Calculated properties

Compound & Symmetry & System & Functional & Remark & Result & measured \\
\hline
WMoN & P2/m & - & r2SCAN & - & heat of formation -0.23 eV/atom & - \\
B19 WIr(1 0 0) & - & film thickness 8.9 Å & PET-OMAD-S (machine-learned potential) & - & surface energy σ 2.82 J m-2 & - \\
ThWB4 & Cmmm & - & r2SCAN & - & lattice parameter a 7.510 Å; unit-cell parameter b 9.653 Å; unit-cell parameter c 3.763 Å; ρ 11.18 g/cc; mean nearest-neighbour (NN) spacing 2.060 Å; shortest nearest-neighbor distance 1.737 Å & density = 11.25 g/cm³ (X-ray density, X-ray diffraction) \\
Ga$_{2}$Se$_{2}$Te & R$\bar{3}$m & isolated sheet, 1-layer & rev-vdW-DF2 & - & vacuum work function 5.43 eV & - \\
CsRbClI & R3m & - & MACE-MPA-0+D3(BJ) (machine-learned potential) & - & average volume per atom 44.6 Å³ per atom & - \\
TaNbC2 & R-3m & (11-20) surface, 4.7 Å film & r2SCAN+SOC & doubtful: it includes the strain energy of another functional's geometry & surface energy σ 3.49 J m-2 & - \\
α-Sn & - & - & r2SCAN & - & D(E) averaged from about 0.4 eV below to about 0.4 eV above E$_{F}$ 0.065 states/eV per atom & - \\
Bi$_{3}$Te$_{2}$Se & P3m1 & chlorine replacing selenium (site 1 of 2), 1/6 substitution & PBE+D3(BJ) & - & calculated largest energy gap near the Fermi level 0.254 eV; calculated electronic gap between occupied and empty levels 0.000 eV & - \\